LDA gives a rutile cell of 16 TiO2 formula units with 2 Ti replaced with Al and 1 O atom removed (lowest arrangement found, stress-free, space group Fmm2, the ideal rutile cell's axes a ≤ b) (remark: the same calculation in r2SCAN+rVV10 missed its lab check; functionals disagree on whether it's polar; the cell is polar, so this may be a frozen ferroelectric's response; undoped rutile TiO2 comes out much too soft) a soft-mode frequency (E ∥ a) of 84 cm⁻¹, a soft-mode frequency ωs in the b direction of 84 cm⁻¹, a frequency of the c-polarised soft phonon of 56 cm⁻¹, a fraction of the a-axis ionic permittivity due to the soft mode of 0.38, a fractional soft-mode contribution to ε_ion along b of 0.38 and a ratio of the soft-mode dielectric strength to the ionic permittivity along c of 0.72.
ωB97M-V//ωB97X-D3(BJ) predicts that gaseous CHFClBr (name: bromochlorofluoromethane) has an energy change on structural relaxation of the cation after vertical ionization of -0.39 eV.
r²SCAN predicts that an O atom (bonded to 3 Ga; 3.62 Å from the defect) at an O vacancy holding one H (charge -1; as H on metal; the missing O was bonded to 4 Ga; nearest metals Ga at 1.2 Å, Ga at 1.5 Å, Ga at 3.2 Å, Ga at 3.4 Å and Ga at 3.4 Å) in amorphous Ga2O3 (remark: such values missed their lab check; a learned potential made the glass; metals trap two of the electrons, and in HSE06 such forms are almost never as stable as charge +1) has an oxygen-17 quadrupolar coupling C_Q of 4.33 MHz and a ηQ of 0.43.
DD-RSH-CAM predicts that Ba_B in hexagonal boron nitride (remark: this charge state isn't settled) has a dNN(Ba–N) at q = +2 of 2.54 angstrom, an off-center displacement of Ba (charge state +2) of 1.38 angstrom, a dNN(Ba–N) at q = +1 of 2.43 angstrom, an off-center displacement of Ba (charge state +1) of 1.36 angstrom, a dNN(Ba–N) at q = 0 of 2.43 angstrom and an off-center displacement of Ba (charge state 0) of 1.35 angstrom.
HSE gives Sn_Si in beta-trisilicon tetranitride (space group P6_3/m, hexagonal) (charge -1, spin 1/2, about Cs symmetry, nucleus: Si with 4 N at 1.67 to 1.76 Å, 3.02 Å from the atom with the most spin, mean of 2 alike) (remark: this charge is never the stable one) an integrated spin magnetization in the atom's Voronoi volume of 0.006 electrons, a p-projected spin magnetization within the atom's PAW sphere of 0.002 electrons and a d-orbital spin population in the atom's PAW sphere of 0.002 electrons.
HSE predicts that Zn/Ge co-substituted wurtzite AlN with cation-site fractions of 16.7% Zn and 16.7% Ge (fully relaxed, single Al32Zn8Ge8N48 SQS) has an open-circuit longitudinal sound velocity along the c axis of 9.59 km s⁻¹.
rev-vdW-DF2 predicts that the surface reaction CH3N_ads → CH2N_ads + H_ads on C54-type TiSi2(131) terminated by both Si and Ti atoms (axis convention a < b < c) (remark: this method missed its lab check) has a transition-state energy relative to the adsorbed reactant of 0.77 eV.
r²SCAN predicts that Ag at the coincidence interface of Cu(111) with N-terminated TiN(111) (substituting on the most open Cu site, one solute atom per 0.66 nm², matched at 4:3 surface cells, rotated by 30°, TiN strained by -2.4% and -2.4%) (remark: not checked against measurements; an idealized interface, with no sites tried inside the TiN) has a ΔE_seg (bulk Cu substitutional reference, negative = exothermic segregation) of -0.01 eV.
LAK ΔSCF on r2SCAN geometries gives an In atom (neighbours O at 2.02, 2.07, 2.10 and 2.10 Å; nearest metal Ga at 3.13 Å; 2.7 Å from the defect) at an O vacancy (charge +2; the missing O was bonded to 3 In; nearest metals In at 2.6 Å, In at 2.6 Å, In at 2.7 Å, In at 3.1 Å and In at 3.5 Å) in amorphous indium gallium zinc oxide with an atomic ratio of In:Ga:Zn = 3:1:1 (remark: not checked against measurements; a learned potential made the glass; without the cell's charged background, about 0.2 eV higher per unit of positive charge) an In 3d XPS binding energy shift vs. the mean over In atoms in the defect-free film of 0.72 eV.
HSE06 (partly with r2SCAN force constants) + T-matrix and Boltzmann transport predicts that P on N's site in wurtzite AlN (space group P63mc) (charge +1, 1 unpaired electron, no free-carrier scattering, 1e20 defects/cm³) (remark: the same calculation in r2SCAN missed its lab check on dopants that give free carriers; the defect's scattering is probably a little low; leaves out scattering by the defect's spin or reorientation) has an in-plane (⊥ c) lattice thermal conductivity at 300 K of 128 W m⁻¹ K⁻¹ and a phonon thermal conductivity parallel to the c-axis at T = 300 K of 120 W m⁻¹ K⁻¹.
HSE predicts that a Mg_Si-H_i pair in 4H-carborundum (4H polytype, charge 0, spin 1/2, on the quasi-cubic site of Si, about C1 symmetry, nucleus: Si with 4 C at 1.85 to 1.89 Å, 1.85 Å from the atom with the most spin, the lower in isotropic coupling's size of 2 such) (remark: the isotropic part lacks core polarization) has an isotropic HFCC of ²⁹Si of 25.9 MHz and an anisotropic ²⁹Si hyperfine constant b (A∥ = a + 2b) of -0.30 MHz.
r2SCAN-D4//ωB97X-D3(BJ) gives the gas-phase ion-pair formation e⁻ + HfBr(NMe2)3 → HfBr(NMe2)2⁺ + NMe2⁻ + e⁻ (remark: not checked against measurements) a minimum energy thermochemically required for the reaction at 0 K of 9.56 eV.
scalar-relativistic MP2 gives a single gas-phase pair of neutral S and Au atoms (lowest-energy electronic solution found, vs. two non-interacting atoms) (remark: not checked against measurements) an interaction potential at an internuclear distance of 1 Å of 133.2 eV, an interaction potential at an internuclear distance of 1.1 Å of 81.97 eV, an interaction potential at an internuclear distance of 1.2 Å of 50.57 eV, an interaction potential at an internuclear distance of 1.3 Å of 30.79 eV, an interaction potential at an internuclear distance of 1.4 Å of 18.10 eV and an interaction potential at an internuclear distance of 1.5 Å of 9.911 eV.
LAK on r2SCAN geometries gives an O atom (bonded to 1 In, 1 Ga and 2 Zn; 2.90 Å from the defect) at an O vacancy (charge 0; the missing O was bonded to 1 In, 1 Ga and 1 Zn; nearest metals Zn at 1.5 Å, Ga at 1.6 Å, In at 2.5 Å, Ga at 3.1 Å and Ga at 3.1 Å) in amorphous indium gallium zinc oxide with an atomic ratio of In:Ga:Zn = 1:3:2 (remark: such values missed their lab check; a learned potential made the glass) an oxygen-17 quadrupolar coupling C_Q of -2.43 MHz.
DD-r2SCAN predicts that Ru on Ga's site in wurtzite GaN (space group P63mc) (net spin 1 μB at charge 0 and 2 μB at charge -1, in a metastable form at charge -1) (remark: a lower electronic state was found; such values missed their lab check) has an optical ionization energy (vertical) for electron detrapping from charge -1 of 1.15 eV and a vertical emission energy for recombination of a valence band hole with the defect in charge state -1 of 2.54 eV.
CCSD(T)-corrected RPA+rSE//r2SCAN+rVV10 gives SiH2Cl2 adsorbed on Si(100)-(2×1), with one OH and one H on each dimer, and every OH on the same side of the row (coverage 0.85 per nm², intact) (remark: not checked against measurements) an energy of adsorption, negative when adsorption is favorable of -0.44 eV.